## AgZnInTe3 (space group Cm)
Boltzmann equation in r²SCAN results
fractional contribution of intermode tunnelling to κ<sub>ph</sub> at T = 300 K from the phonon Boltzmann equation in r2SCAN: 2.40 %
maximum-to-minimum directional phonon thermal conductivity ratio at 300 K from the r²SCAN functional: 1.24
lattice thermal conductivity along the least conductive direction at 300 K (r2SCAN): 2.31 W/(m K)
mean relative phonon linewidth at 300 K (r2SCAN): 2.7 %
Tr(κ<sub>L</sub>)/3 at 300 K from DFT (r2SCAN) and the Boltzmann transport equation: 2.57 W/(m K)

## Lu2Zr2O7 (space group C2/m)
PBE0 results
calculated band-gap energy: 6.6 eV